Calculated properties

Crystal & Case & Functional & Remark & Isotropic ²⁹Si hyperfine parameter A_iso [MHz] & ²⁹Si anisotropic HFCC A_aniso (A∥ = A_iso + 2A_aniso) [MHz] \\
\hline
c-silicon & Se_Si center, charge +1, spin 1/2, about Td symmetry, nucleus: Si with 4 Si at 2.36 Å, 5.92 Å from the atom with the most spin, mean of 24 alike & DD-PBE0 on HSE06 geometries & the isotropic part lacks core polarization & -2.79 & -0.08 \\